DFT results

Calculations on the gas-phase reaction [Zn(SMe)2]2 → 2 Zn(SMe)2 with a collision-limit estimate on r²SCAN-D4//PBE0-D3(BJ) (remark: not checked against measurements) yield a common logarithm of an upper bound on the high-pressure-limit rate constant in s⁻¹ at 200 °C of 4.1, a common logarithm of an upper bound on the high-pressure-limit rate constant in s⁻¹ at 300 °C of 6.8 and a common logarithm of an upper bound on the high-pressure-limit rate constant in s⁻¹ at 400 °C of 8.6.

With a collision-limit estimate on CCSD(T)//PBE0-D3(BJ), we obtain for the gas-phase reaction BCl2(SH) → BCl2 + SH (remark: not checked against measurements) a common logarithm of an upper bound on the high-pressure-limit rate constant in s⁻¹ at 200 °C of -29.8, a common logarithm of an upper bound on the high-pressure-limit rate constant in s⁻¹ at 300 °C of -21.5 and a common logarithm of an upper bound on the high-pressure-limit rate constant in s⁻¹ at 400 °C of -15.7.

Calculations on the gas-phase reaction AuMe(OH2) → AuMe + H2O with a collision-limit estimate on ωB97M(2)//PBE0-D3(BJ) (remark: not checked against measurements) yield a common logarithm of an upper bound on the high-pressure-limit rate constant in s⁻¹ at 200 °C of 8.1, a common logarithm of an upper bound on the high-pressure-limit rate constant in s⁻¹ at 300 °C of 9.4 and a common logarithm of an upper bound on the high-pressure-limit rate constant in s⁻¹ at 400 °C of 10.4.

With a collision-limit estimate on ωB97M-V//PBE0-D3(BJ), we obtain for the gas-phase reaction Zn(SiMe3)Cl → ZnCl + SiMe3 (remark: not checked against measurements) a common logarithm of an upper bound on the high-pressure-limit rate constant in s⁻¹ at 200 °C of -15.5, a common logarithm of an upper bound on the high-pressure-limit rate constant in s⁻¹ at 300 °C of -9.6 and a common logarithm of an upper bound on the high-pressure-limit rate constant in s⁻¹ at 400 °C of -5.4.